First-principles data

Crystal	System	Method	Remark	Lattice thermal conductivity (LTC) with 1 × 10^17 defects/cm^3 at T = 300 K [W/m·K]	Phonon heat conductivity for 1 × 10¹⁸ defects per cubic centimetre at 300 K [W/m·K]	Lattice thermal conductivity at 300 K for a defect concentration of 1 × 10¹⁹ cm⁻³ [W/m·K]	Lattice thermal conductivity κ$_{L}$ (300 K, 1e20 defects/cm³) [W/m·K]
4H-SiC	Li atom occupying a C lattice site, polytype 4H, site C(k), defect charge -1, Li relaxed off-site (akin to interstitial + adjacent vacancy), scattering by free carriers excluded, direction-averaged	r2SCAN + T-matrix and Boltzmann transport	this method missed its lab check on dopants that give free carriers; the defect's scattering is probably a little low	428	418	354	201